Calculations on the (110) surface of Rb2NiO2 (I4/mmm) with r2SCAN+U yield an anion-site hydrogen adsorption energy ΔE_ads of -0.39 eV.
Calculations on AlK3Te3 (P2_1/c, no. 14) with r2SCAN+rVV10 yield a net magnetic moment μ of 0.0 μB per atom.
With r²SCAN, we obtain for Ti4BN3 (Pm-3m, no. 221) an atomic volume of 10 Å^3/atom.
Calculations on Pd2CaAsP (I4/mmm, no. 139) with r²SCAN yield a formation energy from the elements of -0.8 eV per atom.
With r2SCANh, we obtain for ordered Cu3Ta0.875Nb0.125Se4 (P-43m, no. 215) a net magnetic moment μ of 0.0 μB per atom.
With r2SCAN+U, we obtain for NiSnO3 (R-3) an elastic shear modulus of 83 GPa and an elastic modulus (E) of 216 GPa.
Calculations on Na4CdP2 (R-3m) with r²SCAN yield a formation energy from the elements of -0.5 eV per atom.
Experiment gives GeS2 (phase not stated) a formation enthalpy of -125.4 kJ/mol (298 K). Calculations on GeS2 (P21/c) with r2SCAN+rVV10 yield a formation energy from the elements of -0.4 eV per atom.
With r2SCAN+rVV10, we obtain for a (010)-oriented In4Ba5Te4S7 surface (Imm2, no. 44) a specific surface energy of 0.3 J/m2.
With r2SCAN+rVV10, we obtain for MoSn8Pb27Te36 (Pmm2, no. 25) a crystal density of 7.75 g/cm3, an energy relative to the most stable decomposition products of 34 meV/atom, a cohesive energy Ec of 3.29 eV per atom and an electronic DOS g(EF) of 0.09 per eV per atom.
With r2SCAN+rVV10, we obtain for SnNd5Te5 (C2/m, no. 12) an atomic volume of 35 Å^3/atom.
With r2SCAN+rVV10, we obtain for Ba3SeO6 (R-3, no. 148) a crystal density of 6.23 g/cm3, an energy relative to the most stable decomposition products of -18 meV/atom and a cohesive energy Ec of 4.96 eV per atom.